Computed values

formula  system  method  remark  substitution energy [eV]
HfS2  I substituting for S in a sheet, 1 in 24  PBE  doubtful  0.85